Compound & Case & Method & Mean travel of the anions relative to the cations [Å] & Effective charge of an anion over its travel [e] \\
\hline
polar orthorhombic (Pca21) ZrO2 with La on 6.25% of the cation sites and compensating vacancies on 1.56% of the O sites & (111) film at -3% biaxial strain, one quasi-random Zr30La2O63 cell, uniform polarization reversal with oxygen crossing the cation planes, through Pbcm & r2SCAN+rVV10 & 0.657 & -2.02 \\